{"compound": "CGe2Si3", "space_group": "P3m1, No. 156", "system": "neutral C self-interstitial (C(i)), 24 atoms/cell", "method": "DFT (PBEsol)", "greatest distance moved by any host atom [Å]": 0.628}
{"compound": "CuAu-ordered AlGaN2", "space_group": "P-4m2, No. 115", "system": "neutral O interstitial (O(i)), 32 atoms/cell", "method": "DFT (PBEsol)", "greatest distance moved by any host atom [Å]": 0.590}
{"compound": "CaO4Se", "space_group": "P6222, No. 180", "system": "neutral O self-interstitial (O(i)), 36 atoms/cell", "method": "DFT (PBEsol)", "greatest distance moved by any host atom [Å]": 1.431}
{"compound": "monoclinic HfO2", "system": "neutral Hf self-interstitial (Hf(i)), 24 atoms/cell", "method": "DFT (PBEsol)", "greatest distance moved by any host atom [Å]": 0.275}
{"compound": "epsilon-InSe", "space_group": "P-6m2", "system": "neutral In interstitial, under +2% of biaxial strain in the (0001) plane, 32-atom cell", "method": "PBE+D3(BJ)", "greatest distance moved by any host atom [Å]": 0.422}
{"compound": "Ge2N4Si", "space_group": "Cc, No. 9", "system": "neutral N self-interstitial (N(i)), 28 atoms/cell", "method": "DFT (PBEsol)", "greatest distance moved by any host atom [Å]": 0.898}
{"compound": "Mo2Se3Te", "space_group": "P3m1, No. 156", "system": "neutral Te self-interstitial (Te(i)), 24 atoms/cell", "method": "PBE+D3(BJ)", "greatest distance moved by any host atom [Å]": 2.824}
{"compound": "Cu2HfSi4Zr", "space_group": "P4mm, No. 99", "system": "neutral N interstitial (N(i)), 32 atoms/cell", "method": "DFT (PBE)", "greatest distance moved by any host atom [Å]": 0.231}
{"compound": "B6Ni20Sn3", "space_group": "Fm-3m, No. 225", "system": "neutral Ni vacancy (VNi) (14-fold site), 29 atoms/cell", "method": "DFT (r2SCAN)", "greatest distance moved by any host atom [Å]": 0.118}
{"compound": "rock-salt EuO", "system": "neutral H interstitial (H(i)), 32 atoms/cell", "method": "DFT (PBEsol)", "greatest distance moved by any host atom [Å]": 0.184}
{"compound": "HfO8Ti3", "space_group": "Pm, No. 6", "system": "neutral H interstitial (H(i)), 24 atoms/cell", "method": "DFT-LDA", "greatest distance moved by any host atom [Å]": 0.338}
{"compound": "O8SiSn3", "space_group": "Cmmm, No. 65", "system": "neutral Li interstitial (Li(i)), 24 atoms/cell", "method": "DFT (PBEsol)", "greatest distance moved by any host atom [Å]": 0.158}